monoclinic Rh3As2 (space group P21/m) by r2SCAN meta-GGA => Fermi-level DOS projected onto Rh 4d orbitals (per eV per Rh atom) 0.46, Fermi-level DOS projected onto As 4s orbitals (per eV per As atom) 0.042, Fermi-level DOS projected onto As 4p orbitals (per eV per As atom) 0.22